DFT results

r²SCAN-D4//ωB97X-D3(BJ) predicts that gaseous C2F3⁺ (triplet, cation of: trifluorovinyl radical) (remark: a ground state's spin is unsure) has a triplet-to-singlet electronic energy change of 0.42 eV.
scalar-relativistic r²SCAN predicts that an isolated pair of neutral Zn and Tc atoms (lowest electronic state found, spin-unrestricted) has a 2M_S at R = 2.2 Å of 5 and a 2M_S at R = 2.4 Å of 5.
ωB97M-V//ωB97X-D3(BJ) predicts that the gas-phase dissociation ZnEtF⁻ → ZnF + C2H5⁻ (remark: not checked against measurements; the ion is at best metastable; a dipole-bound anion wouldn't show in this basis) has a ΔE_diss(0 K) of 3.23 eV.
HSE06 predicts that an N dangling bond (backed by two Si and one Ga) with added H near the interface of Si3N4 on the polar faces of GaN (Si3N4/GaN interface #1 (Ga-polar, (0001)), 1.4 Å on the amorphous Si3N4 side) (remark: one site in one model; a lower structure may be missing; not checked against measurements) has an E_pass (vs. H2 molecules, EF at GaN midgap, exothermic if negative) of -1.69 eV.
HSE06 predicts that a complex of a hydrogen interstitial and interstitial oxygen in HfZrO4 (Pc) (ordered phase of the alloy, minimum-energy defect configuration at each q) (remark: not checked against measurements) has a formation enthalpy change ΔHf of the defect (q = +1, EF = E_VBM) at -1.5% hydrostatic volumetric strain of 169 meV, a formation enthalpy change ΔHf of the defect (q = +1, EF = E_VBM) at +1.5% hydrostatic volumetric strain of -176 meV, a formation enthalpy change of the defect in charge state +1 with -2% equibiaxial strain in the (001) plane, Fermi energy at the valence-band edge of 159 meV, a formation enthalpy change of the defect in charge state +1 with +2% equibiaxial strain in the (001) plane, Fermi energy at the valence-band edge of -167 meV, a ΔEf (q = +1, EF = E_VBM) at -1% strain under uniaxial stress along [100] of 56 meV and a ΔEf (q = +1, EF = E_VBM) at +1% strain under uniaxial stress along [100] of -52 meV.
HSE06-D3//r²SCAN+rVV10 gives HF adsorbate on a fluorinated wurtzite-type ZnO(10-10) slab, 11.9 F atoms/nm² (undissociated, 0.75 molecules/nm²) (remark: not checked against measurements; the surface is metastable, as it has a lower form; at best metastable, as a reacted form is lower in r2SCAN+rVV10) a ΔE_ads (negative means binding) of -0.43 eV.
transition-state theory on rev-vdW-DF2//r²SCAN+rVV10 predicts that the reaction [C8H11O2Si]* + Ru(tmm)(CO)3 → [C8H11O2Si]Ru(tmm)(CO)2* + CO (Ru(tmm)(CO)3 = tricarbonyl(trimethylenemethane)ruthenium) at a full inhibitor layer of trimethoxy(phenyl)silane (bound by SiPh(OMe)3 + H* → SiC8H11O2* + CH4O; 2.1 per nm²) on amorphous SiO2 with 4.1 OH per nm² (1.45 nm² cell, gas at 10 Pa) (remark: not checked against measurements; an unconfirmed saddle; one patch of a glass that a learned potential made; the slab has a lower form; with estimated vibrations) has a log10(net TOF / s⁻¹) at 150 °C, without competing reactions of -17.0, a log10(net TOF / s⁻¹) at 250 °C, without competing reactions of -14.1 and a log10(net TOF / s⁻¹) at 350 °C, without competing reactions of -12.1.
PBEsol gives BaAl2Ge2 (I4/mmm) (r2SCAN structure) a (ρ₀λ)_a, constant mean free path of 36.3 ×10⁻¹⁶ Ω m², a ρ₀λ product along c (constant mean free path approximation) of 42.9 ×10⁻¹⁶ Ω m² and a ρ0λ from the directionally averaged conductivity in the constant-mean-free-path approximation of 38.3 ×10⁻¹⁶ Ω m².
r2SCAN gives a vanadium interstitial in Si (ground-state structure at each charge state q) (remark: the spin is unsure) a defect relaxation volume for q = 0 of 4.0 Å^3, a dE_f/dε for biaxial strain in the (001) plane, tension positive, q = 0 of -30 meV/% and a slope of defect formation energy vs. axial tensile strain, uniaxial stress in the [110] direction, q = 0 of -14 meV/%.
HSE06 on r²SCAN geometries predicts that a Zn atom (bonded to 4 O; 3.90 Å from the defect) at an O vacancy (charge 0; the missing O was bonded to 1 In and 3 Zn; nearest metals Zn at 1.8 Å, Zn at 1.8 Å, Zn at 1.8 Å, In at 2.2 Å and Zn at 3.1 Å) in amorphous ternary oxide containing indium and zinc in a mole ratio of 1 to 3 (remark: such values missed their lab check; a learned potential made the glass; includes a lasting rearrangement of the glass) has a ⁶⁷Zn NQCC (C_Q) of -19.9 MHz.
rev-vdW-DF2 predicts that N2(ads) on CoSi(100) with Co/Si termination (remark: this method missed its lab check) has a binding energy to the surface (negative if bound) of -1.00 eV and a formation energy relative to NH3(g) and H2(g) of 0.68 eV.
scalar-relativistic r²SCAN predicts that an isolated neutral Li–Ta atom pair (lowest of the calculated electronic states) has a highest occupied orbital eigenvalue εH at 0.9 Å of -5.05 eV, a highest occupied orbital eigenvalue εH at 1 Å of -4.95 eV, a highest occupied orbital eigenvalue εH at 1.1 Å of -4.85 eV, a highest occupied orbital eigenvalue εH at 1.2 Å of -4.76 eV, a highest occupied orbital eigenvalue εH at 1.3 Å of -4.67 eV and a highest occupied orbital eigenvalue εH at 1.4 Å of -4.57 eV.